| crystal | space group | theory | remark | formation energy per atom [eV atom⁻¹] |
|---|---|---|---|---|
| V2Co3Al intermetallic | No. 123 | r2SCAN+rVV10 | - | -0.3 |
| BeInAlSe4 (beryllium indium aluminum selenide) | No. 82 | WC | doubtful: it includes the strain energy of another functional's geometry | -0.7 |